Calculated properties

According to r2SCAN on HSE06 geometries, the silicon-tellurium pair (Si$_{Ga}$–Te$_{P}$) in cubic gallium(III) phosphide (charge +1, spin 1/2, about C3v symmetry, nucleus: P with 4 Ga at 2.36 to 2.37 Å, 5.88 Å from the atom with the most spin, mean of 6 alike) (remark: this charge is never the stable one; rough, as it's sensitive to the k-mesh; the isotropic part lacks core polarization) has an isotropic ³¹P hyperfine coupling a of 18.2 MHz and an axial ³¹P hyperfine coupling b (A∥ = a + 2b) of 1.07 MHz. At the PBEsol on HSE06 geometries level, N on P's site next to interstitial H in zinc-blende InP (F-43m) (charge 0, spin 1/2, about C3v symmetry, nucleus: P with 4 In at 2.55 Å, 2.55 Å from the atom with the most spin, mean of 3 alike) (remark: the isotropic part lacks core polarization; in a test radical the isotropic part was over 25% off the all-electron value) shows an isotropic ³¹P hyperfine coupling a of 93.9 MHz and an axial ³¹P hyperfine coupling b (A∥ = a + 2b) of 16.0 MHz.